- bare InP(110) surface, surface P atom (bonded to H and 3 In; 0.3 Å below the adsorbate-free surface's top heavy atom) beside the adsorbed product of the step N2H4 → NHNH2* + H* (N2H4 dissociates at a bond to H), coverage 0.68 per nm²: r²SCAN on r²SCAN+rVV10 geometries (remark: the product may have lower forms) Bader charge of P (ground state) -0.17 e, Bader charge of P (with the core hole, counting its charge) -0.50 e